{"formula": "Cd1 Co1 O2", "sg": "P-4m2", "xc": "DFT-PBEsol", "max. atomic spin moment m_s [μ_B]": 2.304}
{"formula": "O6 Pb2 Ru1 Zr1", "sg": "Amm2", "xc": "DFT-PBEsol", "remark": "doubtful", "max. atomic spin moment m_s [μ_B]": 0.739}
{"formula": "Ni1 O6 Sr2 Te1", "sg": "I4/m", "xc": "DFT-PBEsol", "remark": "not the ground state", "max. atomic spin moment m_s [μ_B]": 1.569}
{"formula": "Cd1 Mn3 O7", "sg": "R-3", "xc": "PBE+U", "max. atomic spin moment m_s [μ_B]": 3.170}